At the r2SCAN-D4//ωB97X-D3(BJ) level, H⁺ fragment ion production via e⁻ + GaH2Cl → GaHCl + H⁺ + 2e⁻ in the gas phase (remark: not checked against measurements) shows a thermodynamic energy threshold E_thr at 0 K of 16.80 eV. According to CCSD(T)//ωB97X-D3(BJ), the gas-phase dissociative ionization e⁻ + ZnH(vinyl) → ZnH + C2H3⁺ + 2 e⁻ (remark: not checked against measurements) has a thermodynamic energy threshold E_thr at 0 K of 12.22 eV. At the CCSD(T)//ωB97X-D3(BJ) level, dissociative ionization of gas-phase Re(O)H by electron impact to give ReO⁺ + H + 2e⁻ (remark: not checked against measurements; some of this molecule's thresholds have a large triples correction; a ground state's spin is unsure) shows a thermodynamic energy threshold E_thr at 0 K of 11.69 eV. According to CCSD(T)//ωB97X-D3(BJ), dissociative ionization of gas-phase SnCl(NH2) by electron impact to give Sn(NH2)⁺ + Cl + 2e⁻ (remark: not checked against measurements) has a thermodynamic energy threshold E_thr at 0 K of 10.68 eV.